Calculated properties

compound & space group & case & method & effective mass of electrons [mₑ] \\
\hline
ilmenite-type lithium metaarsenate & - & - & r2SCAN+D4 & 0.56 \\
GaAlN2 & P3m1 & - & GGA-PBE & 0.23 \\
BaAl2HfO6 & P4/mmm, tetragonal & - & optB86b-vdW & 0.56 \\
Ruddlesden-Popper Ba3Zr2S7 & I4/mmm, tetragonal & - & GGA-PBE & 0.26 \\
Cd4HgTe5 & Imm2 & +1% uniaxial strain along [100] & DFT-LDA & 0.03 \\
Pb3AsPO8 & R3m, rhombohedral & under an applied pressure of 2 GPa & r²SCAN & 0.60 \\
Ba2MgCl6 & P-3m1, trigonal & - & GGA-PBE & 0.51 \\
LiBiV4O12 & P-1, triclinic & under an applied pressure of 5 GPa & LAK & 2.64 \\
Ge3Si3N8 & Pm, monoclinic & +3% [100] uniaxial strain, lateral dimensions fixed & GGA-PBE & 0.35 \\
RbKNb2O6 & P4/mmm, tetragonal & +1.6% [001] uniaxial strain, lateral dimensions fixed & GGA-PBE & 0.38 \\
Na3AgS2 & Ibam, orthorhombic & - & GGA-PBEsol & 0.39 \\
delafossite CuRhO2 & R-3m, rhombohedral & - & r²SCAN & 0.56 \\
SnSiO4 & Pmn21 & +1% biaxial strain in the (001) plane & PBE+D3 & 0.27 \\
Ge2SeTe & - & isolated sheet, in-plane strain: +2%, biaxial & r²SCAN & 0.21 \\
barium hydride iodide & P4/nmm, tetragonal & under +1.12% shear between [100] and [001] & GGA-PBE & 0.59 \\
HfZr2SnO8 & C222, orthorhombic & - & GGA-PBEsol & 0.97 \\